Task: estimate the r2SCAN+D4 result for the (0001) surface of Hf2(OH)2C [R-3m].
Answer: work function 2.40 eV

Q: What does r2SCAN+rVV10 give for orthorhombic Y5Ag2Sb2 (100) [Cmce, orthorhombic]?
A: The work function is 4.20 eV.

Q: What does DFT (r2SCAN) give for tetragonal ZrHg2 (100) [P4/mmm, tetragonal]?
A: The work function is 3.75 eV.

Task: estimate the DFT (r2SCAN) result for hexagonal Sr3Ca2As3 (11-20) [P63/mcm, hexagonal].
Answer: work function 2.81 eV

Q: What does DFT (r2SCAN) give for the (001) surface of CrIrAu [P4/nmm]?
A: The work function is 4.39 eV.

Q: What does r2SCAN+rVV10 give for the (01-11) surface of Al2O [P-3m1]?
A: The work function is 3.91 eV.

Task: estimate the DFT (r2SCAN) result for the (001) surface of Mg3NiGa3 [C2/m] (no spin).
Answer: work function 4.05 eV

Task: estimate the DFT (r2SCAN) result for tetragonal TiFe2Co2Ni (100) [P4/nmm, tetragonal].
Answer: work function 4.51 eV